Computed values

When the (100) facet of PtTiO4 [Cmmm] is calculated with r2SCAN meta-GGA, the surface energy is 1.48 J/m^2.
We ran r2SCAN meta-GGA on Ti2ReIr [Cmcm] and found that its shear modulus μ is 133 GPa and its Young modulus is 339 GPa.
When YCrNbO7 [P-1] is calculated with r2SCAN+rVV10, the formation energy from the elements is -2.76 eV atom⁻¹.
When CaLaNiN2 [I4mm] is calculated with DFT (PBEsol), the shear modulus μ is 51 GPa and the Young modulus is 131 GPa.
In experiments on V3O5 (P2/c), the bulk modulus is 269 GPa (single crystal, isothermal, linear PV fit, diamond anvil cell XRD). We ran r2SCAN+U on V3O5 [Cmcm] and found that its incompressibility is 199 GPa.
We ran r2SCAN+U on BeMn3O4 [Pmn21] and found that its incompressibility is 139 GPa.
When Zn2WO4 [P4122] is calculated with r2SCAN+U, the net moment per magnetic atom from an unconstrained noncollinear calculation is 0.00 Bohr magnetons.
When Ba3LaRu2O9 [P63/mmc] is calculated with r2SCAN meta-GGA (remark: the magnetic order is undecided), the net spin moment is 0.00 μB/atom.
When Mg5VO6 [R-3m] is calculated with r2SCAN meta-GGA, the crystal density is 3.94 g cm⁻³, the energy above the lowest-energy combination of other phases is 60 meV atom⁻¹ and the cohesive energy of the solid is 5.32 eV atom⁻¹.
We ran r2SCAN meta-GGA on MgSn(AsO4)2 [C2/m] and found that its incompressibility is 78 GPa.
We ran r2SCAN+rVV10 on Zn3SnO5 [Pmn21] and found that its crystal density is 6.26 g cm⁻³, its energy above the lowest-energy combination of other phases is 13 meV atom⁻¹ and its cohesive energy of the solid is 4.28 eV atom⁻¹.
When Cr2IrSe5 [P21/m] is calculated with r2SCAN+rVV10, the calculated energy gap is 0.00 eV.